First-principles data

the gas-phase oxidative addition Mo(C6H6)(CO)2 + CH3CH2I → Mo(C2H5)(C6H6)I(CO)2 by transition-state theory with Eckart tunneling on r2SCAN-D4//ωB97X-D3(BJ) (remark: the same calculation in ωB97M-V missed its lab check on rates; may be far slower at low pressure; backside and radical paths weren't searched) -> log10 of the rate constant in cm³ molecule⁻¹ s⁻¹ (100 °C, high-pressure limit) -16.1, log10 of the rate constant in cm³ molecule⁻¹ s⁻¹ (200 °C, high-pressure limit) -16.0, log10 of the rate constant in cm³ molecule⁻¹ s⁻¹ (300 °C, high-pressure limit) -15.8, log10 of the rate constant in cm³ molecule⁻¹ s⁻¹ (400 °C, high-pressure limit) -15.7
gas-phase reaction MoCp2 + B(OH)(OSiH3)2 → MoH(OB(OSiH3)2)Cp2, second reactant: a molecular model of boron's hydroxyl; surface modeled: silica by transition-state theory with Eckart tunneling on PW6B95-D3(BJ)//ωB97X-D3(BJ) (remark: not checked against measurements; needs a change of spin, so may be far slower; another path, which needs no crossing of spins, may set the rate) -> log10 of the rate constant in cm³ molecule⁻¹ s⁻¹ (100 °C, singlet path, high-pressure limit) -20.6, log10 of the rate constant in cm³ molecule⁻¹ s⁻¹ (200 °C, singlet path, high-pressure limit) -19.7, log10 of the rate constant in cm³ molecule⁻¹ s⁻¹ (300 °C, singlet path, high-pressure limit) -19.1, log10 of the rate constant in cm³ molecule⁻¹ s⁻¹ (400 °C, singlet path, high-pressure limit) -18.7